1. (Y, P) co-doped monoclinic Hf0.5Zr0.5O2 (P21/c) with 3.12% Y and 3.12% P on the cation sites, no applied stress, one SQS realization with cell contents Hf15Zr15YPO64: LDA (remark: not checked against measurements) mean optical permittivity 5.04
2. amorphous GaZnO_x (Ga/Zn = 5/1), O atom (bonded to 3 Ga; 2.48 Å from the defect) at an O vacancy holding two H (charge 0; as two H on metals; the missing O was bonded to 3 Ga; nearest metals Ga at 1.7 Å, Ga at 1.9 Å, Ga at 2.0 Å, Ga at 3.2 Å and Zn at 3.2 Å): LAK on r2SCAN geometries (remark: such values missed their lab check; a learned potential made the glass; includes a lasting rearrangement of the glass) quadrupole coupling C_Q of ¹⁷O 4.76 MHz
3. amorphous InGaO_x (In/Ga = 1/2), Ga atom (bonded to 4 O; to 5 O without the defect; 2.58 Å from the defect) at an O vacancy (charge 0; the missing O was bonded to 1 In and 2 Ga; nearest metals Ga at 1.2 Å, In at 2.2 Å, Ga at 2.6 Å, Ga at 2.8 Å and Ga at 3.5 Å): r²SCAN (remark: such values missed their lab check; a learned potential made the glass) quadrupole coupling C_Q of ⁷¹Ga 29.0 MHz, field-gradient asymmetry η 0.30
4. dissociation of adsorbed CH3CH(CH3)OH into adsorbed CH3CH(CH2)OH and H on Ru(0001) with 1.3 preadsorbed ethylbenzene molecules per nm², 1.59 nm² cell, PhEt: ethylbenzene: harmonic transition-state theory on r2SCAN+rVV10//rev-vdW-DF2 (remark: the same calculation in rev-vdW-DF2 missed its lab check on clean surfaces' barriers; may be too fast, as any rise to the separated fragments isn't counted) log10 of the forward rate constant in s⁻¹ (200 °C) 6.5, log10 of the forward rate constant in s⁻¹ (300 °C) 7.5, log10 of the forward rate constant in s⁻¹ (400 °C) 8.2
5. monoclinic ZrO2, space group P21/c, doped with calcium (6.25% of cation sites) and containing 3.12% compensating oxygen vacancies, εxx = εyy = +2% referred to the polar phase's (001) plane, this phase's own lowest-energy orientation, one SQS realization, Zr30Ca2O62: PBEsol (remark: not checked against measurements) shortest edge of the pseudocubic cell 5.166 Å, middle edge of the pseudocubic cell 5.180 Å, longest edge of the pseudocubic cell 5.310 Å
6. 3C-SiC, v(Si)–C(Si), lowest formation energy configuration for each q: DD-r2SCAN (remark: the spin is unsure; not checked against measurements) lowest principal value of the elastic dipole (positive if it expands the crystal) (charge 0) -14.3 eV, middle principal value of the elastic dipole (positive if it expands the crystal) (charge 0) -9.5 eV, highest principal value of the elastic dipole (positive if it expands the crystal) (charge 0) -4.4 eV
7. the gas-phase protolysis SiH(CH3)(NH2)2 + NH3 → SiH(NH2)3 + CH4: ωB97X-D3(BJ) Si-C distance (reacting bond in the first reactant) 1.87 Å, Si-C Mayer bond order (reacting bond in the first reactant) 1.10, Hirshfeld charge on the Si in the first reactant 0.41 e, H-N distance (reacting bond in the second reactant) 1.01 Å, H-N Mayer bond order (reacting bond in the second reactant) 1.00
8. V_O defect in the vicinity of the interface between Al2O3 and the In-terminated (001) surface of InP, 0.1 Å into the amorphous Al2O3 from interface 1, the upper cation-terminated (001) face of InP against Al2O3, total charge +2, reaction: H in the O vacancy + H on a nearby anion → the vacancy + H2: HISS (remark: one path at one site in one model; the reactants have a lower arrangement; not checked against measurements) forward barrier 2.56 eV, reaction energy (final less initial state) 1.67 eV
9. restructured, hydroxylated tetragonal-phase SrTiO3(001) slab, SrO-terminated, with OH bridging pairs of Sr and lattice OH, 1.7 OH per square nanometre swapped for Cl, 1.21 nm² slab cell: r2SCAN+rVV10 shift of the vacuum level from the unmodified surface (against the potential deep in the slab) 1.41 eV
10. amorphous form of Ga2O3, O atom (bonded to 3 Ga; 2.72 Å from the defect) at an O vacancy holding one H (charge +1; as H on metal; the missing O was bonded to 3 Ga; nearest metals Ga at 1.7 Å, Ga at 1.9 Å, Ga at 2.3 Å, Ga at 3.0 Å and Ga at 3.7 Å): r²SCAN (remark: such values missed their lab check; a learned potential made the glass) quadrupole coupling C_Q of ¹⁷O 4.72 MHz, field-gradient asymmetry η 0.43
11. Ta_W in free-standing monolayer 2H-WSe2 under 2% biaxial compressive strain: HSE06 (remark: such sites, shapes and spins missed their lab check) net spin moment (charge +1) 0.0 μB, distance from the Ta atom to its nearest neighbour, Se (charge +1) 2.55 Å, Bader charge of the Ta atom (charge +1) 1.62 e, net spin moment (charge 0) 1 μB, distance from the Ta atom to its nearest neighbour, Se (charge 0) 2.55 Å, Bader charge of the Ta atom (charge 0) 1.62 e
12. monolayer Al2Se3 in the α-In2Se3 structure, relaxed from a polar start, tetrahedral metal below and octahedral metal above: LDA (remark: not checked against measurements; another form is lower than the polar one) valence band maximum relative to the vacuum above -6.632 eV, conduction band minimum relative to the vacuum above -5.121 eV
13. amorphous Si4O5N2 network, reaction Si-N + HBr → Si-Br + H-N of one molecule with one Si-N bond, attack on Si bonded to 2 O and 2 N, at one 1.75 Å bond chosen for a low-energy TS, the leaving N linking 3 Si with angles of 115° and 129° to that bond: rev-vdW-DF2 on r2SCAN+rVV10 geometries (remark: barely checked against measurements; a learned potential made the glass; probably about 0.2 eV too low, to judge by coupled cluster on molecules; the attacked bond doesn't fully break) transition-state energy (relative to the free gas and the empty glass) 0.03 eV, activation barrier (from the molecule's lowest state beside the bond) 0.41 eV
14. monoclinic HfO2 (P21/c), La on Hf's site next to Nb on Hf's site, in its lowest form at each charge: r²SCAN (remark: not checked against measurements) relaxation volume (charge 0) 10.6 Å³, slope of the formation energy with tensile biaxial strain in the (001) plane (charge 0) -193 meV/%, slope of the formation energy with tensile strain under uniaxial stress along [100] (charge 0) -60 meV/%
15. amorphous 1:3:6 indium-gallium-zinc oxide, O atom (bonded to 1 In and 3 Zn; 2.82 Å from the defect) at interstitial H (charge +1; as a hydroxyl; nearest metals Zn at 2.4 Å, Zn at 2.4 Å, Zn at 2.6 Å, Ga at 2.8 Å and Zn at 2.8 Å): r²SCAN (remark: not checked against measurements; a learned potential made the glass; includes a lasting rearrangement of the glass; without the cell's charged background, about 0.2 eV higher per unit of positive charge; with the core hole its sign may differ) initial-state O 1s binding-energy shift (relative to its element's mean in the defect-free film) -0.17 eV, initial-state O 1s binding-energy shift (relative to the same atom without the defect) 0.17 eV
16. gas-phase silylation reaction Hf(N(CH3)2)4 + SiH2Cl2 → Hf(N(CH3)2)3(SiHCl2) + HN(CH3)2: r2SCAN-D4//ωB97X-D3(BJ) (remark: not checked against measurements; part of the path wasn't followed, so the barrier may be higher) transition-state enthalpy at 298 K (relative to the separated reactants, singlet path, step 1 of 2) 52.5 kJ/mol
17. GaAs, Be(Ga)–As(Ga), charge +1, atom: Ga with 4 As at 2.44 to 2.51 Å, 4.1 Å from the defect: HSE06 ΔSCF on r2SCAN geometries (remark: such values missed their lab check, which had only other elements; one k-point can split like atoms by about 0.3 eV) core-level Ga 2p binding-energy shift (relative to the perfect crystal) 0.37 eV
18. anatase-phase TiO2 in which 1 In and 1 Ta replace Ti atoms in a cell of 16 formula units, stress-free Pm cell, most stable ordering found, in the frame of the ideal anatase cell with a ≤ b: r2SCAN+rVV10 (remark: not checked against measurements; functionals disagree on whether it's polar; includes local shifts around the defects) mean polar displacement of Ti along a 0.004 Å, mean polar displacement of Ti along b 0.000 Å, mean polar displacement of Ti along c 0.001 Å, ionic polarization from formal charges 0.8 μC/cm²
19. vacuum-separated Hf0.5Zr0.5O2 (101) slab containing 8 cation planes and constructed from the non-centrosymmetric orthorhombic structure (space group Pca2_1), polar axis: c, cation order: alternating Hf/Zr planes, cell: 1×2 (74 Å²), adsorbates per cell: 3 OH⁻ (positive face) and 3 H⁺ (negative face): r2SCAN+rVV10 (remark: not checked against measurements; the bare film is only metastable; sensitive to the arrangement of H) change in ionisation energy from the bare film (from the bulk band edge, mean of both faces) -0.66 eV
20. free monolayer of h-BN, one impact of a neutral 5 eV H atom, incident along the normal, aimed at a point 0.1 Å from the highest B atom, on a line that passes 0.10 Å from B at the top and 1.38 Å from N at the top, slab at 0 K: r2SCAN molecular dynamics (remark: not checked against measurements; one trajectory, not a mean) kinetic energy of the reflected H 4.27 eV, share of its energy that the reflected H keeps 85.4 %, exit angle of the reflected H (from the normal) 8 degrees, scattering angle of the reflected H (from its incident direction) 172 degrees
21. Mo(100) slab, initially bare, with H surface coverage of 5.1 atoms per square nanometre, removal of one surface atom as Mo(g), 0.79 nm² slab cell: r2SCAN+rVV10 (remark: not checked against measurements; a rebuilt layer, which a real surface needn't reach; an upper bound; r2SCAN+rVV10's magnetism here may be an artefact) removal energy (at the easiest site found, with any ligands taken from the surface) 6.47 eV
22. gaseous Ir(CO)(PMe3), name: carbonyl(trimethylphosphine)iridium: binary-encounter-Bethe (BEB) theory on G0W0 levels//ωB97X-D3(BJ) (remark: not checked against measurements) peak total electron-impact ionization cross section 25.3 Å², electron energy at the peak of the ionization cross section 69 eV
23. α-cristobalite SiO2(101) surface with 4.9 single silanol groups per nm², C atom (in C7H9MgO3; bonded to O and 3 C) of the adsorbed product of the step O-Mg(EtCp)* + O3 → O-Mg(EtCpO3)* (earlier: Mg(EtCp)2 binds at O-H and loses EtCp as EtCpH), surface coverage 0.61 nm⁻²: r2SCAN on r2SCAN+rVV10 geometries (remark: the product may have lower forms) Bader charge of C (ground state) 0.47 e, Bader charge of C (with the core hole, counting its charge) -0.53 e, adsorbate's gain of Bader electrons with the core hole (which overstates the charge transfer) 0.07
24. aqueous conversion of [Hf(C5HF6O2)(OH)3(H2O)] (octahedral, singlet, ligand bound by 2 carbonyl O) to [Hf(C5HF6O2)(OH)3(H2O)2] (capped octahedral, singlet, ligand bound by 2 carbonyl O), balanced by liquid water; ligand, in any protonation state: hexafluoroacetylacetonate: ωB97M-V/SMD//B3LYP-D4 with 12 explicit outer waters and a learned potential's vibrations (remark: not checked against measurements; unsure by about 10 kJ/mol) standard Gibbs energy change at 25 °C 9.0 kJ/mol